Computed values

* Y4GaCBi (Cmcm): r²SCAN reflectance (450 nm) 40 %, reflectance (550 nm) 40 %, reflectance (633 nm) 45 %, reflectance (650 nm) 45 %